BEEF-vdW gives a (11-20)-oriented CoPt surface (space group R3m) (film 5.3 angstroms in thickness) an average DOS within approximately ±0.2 eV of the Fermi level of 1.205 states/eV per atom, a spin polarization near the Fermi level of -49.18 % and a maximum atom-resolved spin moment of 2.059 μ_B.